DFT results

HSE06 ΔSCF on r2SCAN+rVV10 geometries run on a-SiO2 with OH coverage of 4.1 nm⁻², C atom (in a molecule with no bond to the surface; bonded to 3 H and O; one of 3 alike) of intact adsorbed SiPh(OMe)3, coverage 0.69 per nm² (remark: its lab check passed, but had no case like this; one small patch, and a learned potential made the glass; the surface is metastable, as it has a lower form) finished: E_B(C 1s) (adsorbate-free surface E_vac = 0, calibrated to one experimental line) = 292.23 eV